First-principles data

## O on the N site of a two-Si-coordinated N dangling bond near the Si$_{2}$N$_{2}$O/Si(001) interface, d$_{int}$ = 3.2 Å (in a-Si$_{2}$N$_{2}$O, from interface #2)
DFT (r2SCAN) results
remark: one site in one model; not checked against measurements
passivation reaction energy (negative if exothermic) exchanging atoms with O2 molecules and N2 molecules (Fermi level at mid-gap of Si): -4.41 eV